First-principles data

| compound | theory | Hf-Cl distance to the leaving ligand in the reactant [Å] | total Wiberg-Mayer bond order to the leaving ligand | relaxed force constant of the bond that breaks [N/m] | Bader charge on the leaving ligand in the reactant [e] | electronic dissociation energy to unrelaxed fragments [kJ/mol] |
|---|---|---|---|---|---|---|
| gas-phase reaction HfCl3 → HfCl2 + Cl | PBE0-D3(BJ) | 2.307 | 1.06 | 251 | -0.65 | 531 |
| the gas-phase reaction HfCl2(NMe2)2 → HfCl(NMe2)2 + Cl | PBE0-D3(BJ) | 2.362 | 0.91 | 212 | -0.69 | 547 |